First-principles data

Task: estimate the GGA-PBEsol result for Hf2ZrN2 in P2/m.
Answer: average distance from Zr to its 3 nearest neighbors 2.286 Å